DFT results

Crystal  Symmetry  Case  Theory  Shortest W–O separation, defect charge +4 [angstrom]  Magnitude of the W displacement from its lattice site for defect charge +4 [angstrom]  Shortest W–O separation, defect charge +3 [angstrom]  Magnitude of the W displacement from its lattice site for defect charge +3 [angstrom]  Shortest W–O separation, defect charge +2 [angstrom]  Magnitude of the W displacement from its lattice site for defect charge +2 [angstrom]
wurtzite beryllium oxide  P63mc, No. 186  W_Be defect  DD-RSH-CAM  1.77  0.23  1.77  0.29  1.87  0.26